First-principles data

Q: What does r2SCAN give for AcOBr [P4/nmm, No. 129]?
A: The formation energy is -3.31 eV/atom.